Simulation summary

Within SCAN+rVV10, Gd₃YSc₄O₁₂ [Pm, monoclinic] (remark: doubtful: it includes the strain energy of another functional's geometry) is found to have an enthalpy of formation of -3.93 eV per atom.
MgHgZn6S4Se4 [Fmm2] was studied in DFT-LDA (remark: doubtful: it includes the strain energy of another functional's geometry), where its enthalpy of formation equals -0.77 eV per atom.
Within PET-OMat-S (machine-learned potential), Ir₃Fe₃Ni [Cmcm, orthorhombic] (remark: not the ground state) is found to have an enthalpy of formation of 0.01 eV per atom.
Rb₂Li₂PbO₄ [C2/m, monoclinic] was studied in DFT (PBEsol), where its enthalpy of formation equals -1.47 eV per atom.
NiAl [P3m1] was studied in DFT-LDA (remark: doubtful: it includes the strain energy of another functional's geometry), where its enthalpy of formation equals -0.27 eV per atom. In experiments on NiAl (Pm-3m), the formation enthalpy is -118.5 kJ/mol, or -0.6141 eV/atom (298 K).
Within r²SCAN+D3(BJ), an isolated sheet of GeGaSbSe [P3m1, trigonal] (thickness 1 layer) is found to have an enthalpy of formation of -0.21 eV per atom.
Within r2SCAN meta-GGA, BaSr3S4 [P4/mmm] is found to have an enthalpy of formation of -2.46 eV per atom.
Within r2SCAN meta-GGA, Y3Ag2Al7 [R-3m] is found to have an enthalpy of formation of -0.51 eV per atom.
Ca₂Zn₃ [Immm, orthorhombic] was studied in HSE06 hybrid DFT (remark: doubtful: it includes the strain energy of another functional's geometry), where its enthalpy of formation equals -0.23 eV per atom.
MoW₃Si₄Ge₄ [Immm, orthorhombic] was studied in r2SCAN meta-GGA, where its enthalpy of formation equals -0.11 eV per atom.
Within r2SCAN meta-GGA, Sc₃InTi₂Zn₂N₂ [Fmmm, orthorhombic] is found to have an enthalpy of formation of -0.79 eV per atom.
Sn₂GeTeSe₃ [Cm, monoclinic] was studied in PET-OMAD-S (machine-learned potential), where its enthalpy of formation equals -0.27 eV per atom.